Simulation summary

r2SCAN run on Co5Ti (Cmmm, orthorhombic) finished: bulk modulus K = 194 GPa
r2SCAN run on Co12NdB6(10-10) slab (R-3m, rhombohedral) finished: E_surf = 2.7 J m⁻²
r²SCAN+rVV10 run on Bi2Ba4O (I4mm, tetragonal) finished: modulus of rigidity = 20 GPa, modulus of elasticity in tension = 50 GPa
r2SCAN run on Ti3SbN (Imma) finished: volume = 15 Å³/atom
r²SCAN+DMFT at 600 K with a fixed double counting, paramagnetic run on Nb6PdPt (Pm-3) finished: Eg (DMFT, paramagnetic) = 0.0 eV, DMFT mass enhancement = 1.10, DMFT local moment μ_loc (instantaneous) = 1.726 μB
r2SCAN run on PtTiSi(210) slab (Pnma, orthorhombic) finished: WF = 4.6 eV
r2SCAN run on CuInSiS4 (I-4) finished: E_form = -0.7 eV per atom
r2SCAN run on Al2Ca2BaO6 (P2_1/c, monoclinic), NM calculation finished: ρ = 3.84 g/cc, atomization energy per atom = 5.91 eV per atom
r2SCAN run on PdTiSi(001) slab (Pnma, orthorhombic) finished: E_surf = 2.2 J m⁻²
HSE06 run on V4SrO8 (C2/m, monoclinic) (remark: the magnetic order is undecided) finished: magnetic moment = 0.5 μ_B/atom
r2SCAN run on CuAu-ordered Ga2SbAs finished: E_form = -0.3 eV per atom
r2SCAN run on ULaN2 (R-3m, rhombohedral) finished: E_form = -1.6 eV per atom